First-principles data

When AgKSe [#129] (shear strain of +5.4% between the [001] and [110] directions) is calculated with DFT (r2SCAN), the lowest optical-branch frequency at the BZ center (negative for an imaginary mode) is 41.25 cm⁻¹.

We ran DFT (PBEsol) on MnPdO₂ [#166] (lattice parameters set to PdCoO₂ values) (remark: doubtful) and found that its lowest optical-branch frequency at the BZ center (negative for an imaginary mode) is 148.3 cm⁻¹.

When Al₂AgCuC₂O₂Cl₈ [#1] (uniaxially strained by -0.75% along [010]) is calculated with rVV10, the lowest optical-branch frequency at the BZ center (negative for an imaginary mode) is 27.39 cm⁻¹.

When LiLu2NbO6 [R3] is calculated with MACE-MPA-0 (machine-learned potential), the lowest optical-branch frequency at the BZ center (negative for an imaginary mode) is 103.6 cm⁻¹.

We ran hybrid DFT (HSE06) on PbMg₃Se₄ [#47] and found that its lowest optical-branch frequency at the BZ center (negative for an imaginary mode) is 38.05 cm⁻¹.

We ran DFT (PBEsol) on GaCuC₄N₄ [#215] and found that its lowest optical-branch frequency at the BZ center (negative for an imaginary mode) is 71.20 cm⁻¹, its average high-frequency dielectric constant is 2.903, its isotropically averaged refractive index n(λ → ∞) is 1.704 and its signed birefringence (n_ε − n_ω) is 0.000.

When GaIn₃P₃As [#6] (under 4 GPa) is calculated with hybrid DFT (HSE06), the lowest optical-branch frequency at the BZ center (negative for an imaginary mode) is 55.56 cm⁻¹.

When AlCu₄Sc [#216] is calculated with HSE12s, the lowest optical-branch frequency at the BZ center (negative for an imaginary mode) is 86.67 cm⁻¹.

When Mo3WN4 [P-6m2] (-1.6% uniaxial strain along [11-20]) is calculated with DFT (r2SCAN), the lowest optical-branch frequency at the BZ center (negative for an imaginary mode) is 112.0 cm⁻¹.

When hcp Lu ((11-20) biaxial strain, ε_∥ = +3%, ε_⊥ = 0) is calculated with PET-OMat-S (machine-learned potential), the lowest optical-branch frequency at the BZ center (negative for an imaginary mode) is 65.20 cm⁻¹.

When CdZn4Se2Te3 [R3m] is calculated with hybrid DFT (HSE06), the lowest optical-branch frequency at the BZ center (negative for an imaginary mode) is 28.41 cm⁻¹.

When SnPbSSe [#160] (+0.8% equibiaxial strain in (0001)) is calculated with DFT (PBEsol), the lowest optical-branch frequency at the BZ center (negative for an imaginary mode) is 29.71 cm⁻¹.

We ran PET-OMat-S+D3(BJ) (machine-learned potential) on AlAuS₂ [#166] and found that its lowest optical-branch frequency at the BZ center (negative for an imaginary mode) is 73.49 cm⁻¹, its κ_l,avg (300 K) is 11.58 W m-1 K-1, its phonon thermal conductivity κ_ph in the plane normal to c at 300 K is 9.951 W m-1 K-1, its phonon thermal conductivity along the c-axis at 300 K is 14.84 W m-1 K-1 and its orientation-averaged phonon thermal conductivity at 300 K for isotopically pure material is 11.62 W m-1 K-1.

We ran DFT (r2SCAN) on Zr₄Si₂CN [#164] and found that its lowest optical-branch frequency at the BZ center (negative for an imaginary mode) is 86.10 cm⁻¹.

When AlSb [#216] (shear strain of +0.75% between the [110] and [001] directions) is calculated with DFT-LDA, the lowest optical-branch frequency at the BZ center (negative for an imaginary mode) is 315.4 cm⁻¹.

We ran DFT (PBEsol) on TlKS [#11] and found that its lowest optical-branch frequency at the BZ center (negative for an imaginary mode) is 46.03 cm⁻¹, its average high-frequency dielectric constant is 5.849 and its isotropically averaged refractive index n(λ → ∞) is 2.418.

When Al₄TaZr [#216] is calculated with PET-MAD-S 1.6 (machine-learned potential), the lowest optical-branch frequency at the BZ center (negative for an imaginary mode) is 145.8 cm⁻¹.

We ran DFT (PBEsol) on Ru₂YP₂ [#139] and found that its lowest optical-branch frequency at the BZ center (negative for an imaginary mode) is 114.5 cm⁻¹.

When L12 AgPt₃ [#221] (+2.4% equibiaxial strain in (001)) is calculated with EAM (force field), the lowest optical-branch frequency at the BZ center (negative for an imaginary mode) is 82.36 cm⁻¹.

We ran MACE-MPA-0 (machine-learned potential) on La4PtIn3 [Pmm2] (remark: doubtful: it relaxed to a cell whose proportions differ from the given one's by over 8%) and found that its lowest optical-branch frequency at the BZ center (negative for an imaginary mode) is 11.53 cm⁻¹.

When LaRu2Si2N [I4/mmm] (-3% uniaxial strain along [110]) is calculated with DFT (PBEsol), the lowest optical-branch frequency at the BZ center (negative for an imaginary mode) is 85.34 cm⁻¹.

We ran hybrid DFT (HSE06) on In₂Se [#164] (-1.5% equibiaxial strain in (11-20)) and found that its lowest optical-branch frequency at the BZ center (negative for an imaginary mode) is 75.87 cm⁻¹.

We ran DFT (r2SCAN) on PtRuTiHfSb₂ [#9] (uniaxially strained by +2.4% along [010]) and found that its lowest optical-branch frequency at the BZ center (negative for an imaginary mode) is 91.71 cm⁻¹.

We ran DFT (PBEsol) on ordered LiCl₀.₇₅Br₀.₂₅ [#221] (+2.4% equibiaxial strain in (001)) and found that its lowest optical-branch frequency at the BZ center (negative for an imaginary mode) is 72.58 cm⁻¹.